{"compound": "Cs2CdHgBr6", "space_group": "Fm-3m", "method": "DFT (r2SCAN)", "remark": "doubtful: the cell and its end members may not have kept one structure", "energy of mixing ΔE_mix (reference states: CsCdBr3 and CsHgBr3, both in space group Pm-3m) [meV atom⁻¹]": 4.690}
{"compound": "W2Mo2Se7Te", "space_group": "Cm", "system": "bismuth-for-tellurium substitution, 1 out of 4", "method": "DFT (r2SCAN)", "calculated largest eigenvalue gap in the neighborhood of the Fermi level [eV]": 0.704, "calculated occupied-unoccupied gap [eV]": 0.139}
{"compound": "δ-MoN", "space_group": "P63mc", "system": "neutral interstitial oxygen, 32-site supercell, μ_N at the N-rich limit", "method": "DFT (r2SCAN)", "remark": "doubtful: it includes the strain energy of another functional's geometry", "formation energy E_f [eV]": 4.22}
{"compound": "In2GaAlAsP3", "space_group": "Cm", "method": "DFT (PBEsol)", "crystallographic density D_x [g/cc]": 4.400, "mean nearest-neighbour distance [Å]": 2.417, "length of lattice vector a [Å]": 13.39, "unit-cell edge length b [Å]": 4.041, "cell parameter along the c axis [Å]": 6.997, "β angle of the conventional unit cell [deg]": 99.84}
{"compound": "GePbN2O", "space_group": "Cm", "method": "DFT (PBEsol)", "formation energy [eV/atom]": 0.01}
{"compound": "gamma-TiCu(101)", "space_group": "P4/nmm", "system": "slab thickness = 16.6 Å", "method": "DFT (r2SCAN)", "surface energy [J m⁻²]": 2.40}
{"compound": "CdMg4SeTe4", "space_group": "R-3m", "system": "neutral interstitial lithium, supercell of 30 atoms", "method": "DFT (PBEsol)", "density of states N(E) averaged over approximately E_F ± 0.4 eV [states/eV per atom]": 0.068}
{"compound": "CaZn3Cu2", "space_group": "P6/mmm", "method": "vdW-DF-cx", "formation energy [eV/atom]": -0.23}